tetragonal Ta3TiC4 (tantalum titanium carbide) (P4/mmm), Mg on the Ti site (Mg_Ti), 1 out of 4 by DFT (PBEsol) -> cell length a 3.127 angstrom, c 8.828 angstrom, average distance from the dopant site to its 6 nearest neighbors 2.244 angstrom, lattice volume change on a per-atom basis 0.521 %
hexagonal NbMoSe4 (niobium molybdenum selenide) (P-6m2), Sb on the Nb site (Sb_Nb), 1 out of 4 by rev-vdW-DF2 -> cell length a 3.423 angstrom, c 12.93 angstrom, average distance from the dopant site to its 6 nearest neighbors 2.760 angstrom, lattice volume change on a per-atom basis 3.053 %
graphite (carbon) (P63/mmc) by rVV10 -> cell length a 2.471 angstrom, c 6.723 angstrom [experiment: a = 2.456, c = 6.706 Å (graphite)]
L12 MnNi3 (Pm-3m) by DFT (PBE) -> cell length a 3.567 angstrom, mass density 8.450 g/cc, mean NN distance 2.522 angstrom, shortest interatomic distance d_min 2.522 angstrom [experiment: a = 3.59 Å (L1_2)]